Computed values

titanium silicide (Ti8Si) [I4/mmm], (100) slab, t_film = 8.6 Å
functional: HSE06
electron work function: 3.65 eV

alpha-cristobalite GeO2 (101) surface [P41212], t_film = 8.2 Å
functional: HSE06
electron affinity χ: 4.49 eV